Simulation summary

With B2GP-PLYP-D3(BJ)//ωB97X-D3(BJ), we obtain for the gas-phase dissociative ionization e⁻ + BCl2(NSi2H6) → BCl(NSi2H6) + Cl⁺ + 2 e⁻ (remark: not checked against measurements) a thermochemical threshold energy at 0 K of 17.94 eV. With ωB97M-V//ωB97X-D3(BJ), we obtain for the gas-phase dissociative ionization e⁻ + disilazane → SiH3NH⁺ (rearranged) + SiH3 + 2 e⁻ (remark: not checked against measurements) a thermochemical threshold energy at 0 K of 10.43 eV. Calculations on the gas-phase ion-pair formation e⁻ + RhMe(CO) → RhMe⁻ + CO⁺ + e⁻ with CCSD(T)//ωB97X-D3(BJ) (remark: not checked against measurements; some of this molecule's thresholds have a large triples correction; spin-contaminated) yield a thermochemical threshold energy at 0 K of 15.20 eV. Calculations on the gas-phase dissociative ionization e⁻ + HfCpH → HfH + Cp⁺ + 2 e⁻ with B2GP-PLYP-D3(BJ)//ωB97X-D3(BJ) (remark: not checked against measurements; a ground state's spin is unsure; a structure keeps a stray imaginary mode) yield a thermochemical threshold energy at 0 K of 12.88 eV. Calculations on the gas-phase dissociative ionization e⁻ + BiI3 → BiI2 + I⁺ + 2 e⁻ with CCSD(T)//ωB97X-D3(BJ) (remark: not checked against measurements) yield a thermochemical threshold energy at 0 K of 12.07 eV. With CCSD(T)//ωB97X-D3(BJ), we obtain for the gas-phase dissociative ionization e⁻ + SbCl2(SMe) → SbCl2 + SMe⁺ + 2 e⁻ (remark: not checked against measurements) a thermochemical threshold energy at 0 K of 11.75 eV. With CCSD(T)//ωB97X-D3(BJ), we obtain for the gas-phase dissociative electron attachment e⁻ + Mo(O)EtCl → MoEtCl + O⁻ (remark: not checked against measurements; some of this molecule's thresholds have a large triples correction; a ground state's spin is unsure) a thermochemical threshold energy at 0 K of 5.11 eV. With PBE0-D3(BJ)//ωB97X-D3(BJ), we obtain for the gas-phase ion-pair formation e⁻ + ReMe → Re⁺ + CH3⁻ + e⁻ (remark: not checked against measurements) a thermochemical threshold energy at 0 K of 9.77 eV.